Computed values

Within DFT (PBE), HfSi3C4 (P3m1) (at 15 GPa) (remark: doubtful) is found to have a mean electron mass of 0.81 m_e.

AgNO2 (silver nitrite) (Imm2) (under uniaxial strain of +1.2% in the [100] direction) was studied in rev-vdW-DF2, where its hole mass (harmonic mean over directions) equals 1.669 m_e, its energy relative to the unstrained cell equals -0.031 meV/atom and its uniaxial stress, positive in tension equals 0.187 GPa.